Calculated properties

Crystal	Space group	Theory	Remark	Result
Sc3AgZn3Si2	P-62m	PET-MAD-S 1.6 (machine-learned potential)	-	atomic volume 17 Å3/atom
Mn-Ir-Ga compound MnIr2Ga	P4/mmm, #123	SevenNet-0 (machine-learned potential)	doubtful: it relaxed to a cell whose proportions differ from the given one's by over 8%	lowest optical-branch frequency at the BZ center (negative for an imaginary mode) 76.25 cm⁻¹